First-principles data

Formula  Space group  System  Functional  ρλ along the a axis at constant λ [×10⁻¹⁶ Ω m²]  ρ₀λ product along c (constant mean free path approximation) [×10⁻¹⁶ Ω m²]  Resistivity-mean free path product ρλ in the constant-λ approximation (from the orientationally averaged conductivity) [×10⁻¹⁶ Ω m²]
BaZn2Sn2  P4/nmm  r2SCAN structure  r²SCAN  17.3  94.2  23.8